formula	symmetry	functional	remark	result
FeSeCl7	P1, no. 1	r2SCAN+U+rVV10	-	bulk over shear modulus 1.69; longitudinal sound speed 2.92 km/s; transverse sound speed 1.68 km/s; mean sound speed 1.87 km/s; Debye temperature 186 K; minimum lattice thermal conductivity 0.39 W/(m K)
Al3PtIr2Zr3	P-62m, no. 189	r2SCAN	-	mean Bader basin volume (Zr) 13.5 Å³; mean Bader basin volume (Ir) 30.0 Å³; mean Bader basin volume (Pt) 32.1 Å³; mean Bader basin volume (Al) 8.2 Å³
CuH10P4O16	P-1, no. 2	r2SCAN+rVV10 shifted to the HSE06 gap	-	refractive index at long wavelengths 1.55; electronic permittivity 2.40; refractive index at 589 nm 1.56; birefringence at long wavelengths 0.055; birefringence at 589 nm 0.058; Abbe number 81
Zn4NaP3	R-3m, no. 166	r2SCAN shifted to the HSE06 gap	-	refractive index at 589 nm (across c) 3.73; refractive index at 589 nm (along c) 3.50
ordered Mg0.25Cd0.25Zn0.5Se	I-42m, no. 121	HSE06	-	calculated band gap 2.44 eV
W5V2Ti	I4/mmm, no. 139	r2SCAN	-	interband ε2 (3 eV) 19; interband ε2 (5 eV) 23
Au3Dy3Sb4	I-43d, no. 220	r2SCAN	4f levels left out	gap slope with pressure -2.8 meV/GPa; calculated gap slope with log volume 0.25 eV; calculated least direct gap slope with log volume -1.29 eV; hydrostatic bulk modulus 88.6 GPa
Zn5La2Si3	P4mm, no. 99	r2SCAN	-	elastic constant (C11) 154 GPa; elastic constant (C12) 38.2 GPa; elastic constant (C13) 65.2 GPa; elastic constant (C33) 137 GPa; elastic constant (C44) 67.7 GPa; elastic constant (C66) 54.5 GPa
Ir5ZrY4	P4/mmm, no. 123	r2SCAN	-	plasma frequency 3.89 eV; rms Fermi velocity 5.23 ×10⁵ m/s; resistivity times mean free path 19.4 ×10⁻¹⁶ Ω m²; lowest plasma frequency 2.82 eV; highest plasma frequency 5.42 eV; resistivity times mean free path along best axis 11.4 ×10⁻¹⁶ Ω m²
Na6MgO4	P63mc	r2SCAN	-	electron mass (in the ab plane) 0.41 m_e; electron mass (along c) 0.44 m_e
RuNiCaGe2	I-4m2, no. 119	r2SCAN	-	volume 17.1 Å³ per atom
MgIBr	C2/m, no. 12	HSE06	-	calculated least direct gap 4.73 eV; calculated band gap with spin-orbit coupling 4.45 eV; calculated least direct gap with spin-orbit coupling 4.45 eV
HgFr2Te2	C2/m, no. 12	r2SCAN+rVV10	-	hole mass (at 7° from the normal to the ab plane) 0.91 m_e; hole mass (along b) 1.6 m_e; hole mass (at 7° from a) 2.0 m_e
Y2GeTe	R3m	r2SCAN+rVV10	-	band centre from the Fermi level (filled shells, Te 5s) -11.54 eV; electrons per atom (filled shells, Te 5p) 4.6; band centre from the Fermi level (filled shells, Te 5p) -3.17 eV
CuCo3Hf8	C222, no. 21	r2SCAN	-	electrons per atom (filled shells, Hf 5d) 3.1; band centre from the Fermi level (filled shells, Hf 5d) -1.87 eV; electrons per atom (filled shells, Co 3d) 7.9; band centre from the Fermi level (filled shells, Co 3d) -2.17 eV; electrons per atom (filled shells, Cu 3d) 9.6; band centre from the Fermi level (filled shells, Cu 3d) -4.04 eV
InMg7	I4/mmm, no. 139	r2SCAN	-	plasma frequency 7.15 eV; rms Fermi velocity 11.1 ×10⁵ m/s; resistivity times mean free path 11.0 ×10⁻¹⁶ Ω m²; lowest plasma frequency 6.41 eV; highest plasma frequency 7.49 eV; resistivity times mean free path along best axis 10.1 ×10⁻¹⁶ Ω m²
CaAl2TiO6	C2/c	r2SCAN with spin–orbit coupling	-	r2SCAN gap with the coupling 4.29 eV
RhGaSe3	P21/m, no. 11	r2SCAN+rVV10	-	volume 22.7 Å³ per atom
MnRh2Si	P4/mmm, no. 123	r2SCAN	-	net magnetic moment 0.00 μB per atom
Tl2RbI3	I4/mmm, no. 139	r2SCAN+rVV10 shifted to the HSE06 gap	-	onset of direct absorption at 1 per μm 3.17 eV; calculated onset above band gap 0.03 eV; onset of direct absorption at 10 per μm 3.85 eV; direct absorption at 589 nm 0.00 per μm; efficiency of an ideal solar cell 0.5 μm thick by direct absorption 2.8 %
O3-potassium chromium disulfide	-	r2SCAN	-	elastic constant (C11) 125 GPa; elastic constant (C12) 31.3 GPa; elastic constant (C13) 33.0 GPa; elastic constant (C33) 108 GPa; elastic constant (C44) 37.6 GPa; elastic constant (C14) 15.3 GPa
Pd9MnHf2	P4/mmm, no. 123	r2SCAN	-	quadrupole coupling size (Mn) 3.86 MHz; highest NQR line (Mn) 1.16 MHz
Ti5MoIr6	Immm	r2SCAN	-	volume 14.8 Å³ per atom
La3Pt4P4	Immm	r2SCAN	-	mean interband ε2 from 800 to 2500 nm 23
ordered Hf0.5Ti0.5Pt	Amm2, no. 38	r2SCAN	-	shear modulus 59.9 GPa; Young's modulus 162 GPa; Poisson ratio 0.36; density 14.6 g/cm³; hydrostatic bulk modulus 181 GPa; universal anisotropy index 1.8
Ga5RhY3	P-62m, no. 189	r2SCAN	-	wavelength (dip in reflectance) 520 nm; reflectance (dip in reflectance) 49 %
Pt9Pd2Cr	P4/mmm, no. 123	r2SCAN	-	volume 15.0 Å³ per atom
EuAg2Zn3	P6/mmm	r2SCAN	-	field gradient Vzz (Zn) 3.39 ×10²¹ V/m²; field gradient's asymmetry (Zn) 0.99; quadrupole coupling size (Zn) 10.0 MHz; highest NQR line (Zn) 2.65 MHz
TmLiKF5	P21/c, no. 14	r2SCAN	-	bulk modulus 61 GPa
Ca5Ge3O11	P-1, no. 2	HSE06	-	calculated least direct gap 5.19 eV; calculated band gap with spin-orbit coupling 5.19 eV
Nb2PuCs3O8	P-3m1, no. 164	r2SCAN shifted to the HSE06 gap	-	onset of direct absorption at 1 per μm 3.78 eV; calculated onset above band gap 0.25 eV; onset of direct absorption at 10 per μm 5.10 eV; direct absorption at 589 nm 0.00 per μm; efficiency of an ideal solar cell 0.5 μm thick by direct absorption 0.3 %
InMg2Si	P21/m, no. 11	r2SCAN	-	unscreened plasma energy of free electrons 5.10 eV; least unscreened plasma energy over polarisations 4.61 eV; lowest plasmon 12.94 eV; sunlight absorbed by an opaque piece 36 %; daylight through a 10 nm film 11 %; width of hyperbolic range 0.00 eV